{"compound": "Mg1 O1", "space_group": "#225", "system": "P_O, electrically neutral, paramagnetic with 1 unpaired e⁻", "method": "r2SCAN", "P off-site displacement Δr [Å]": 0.00}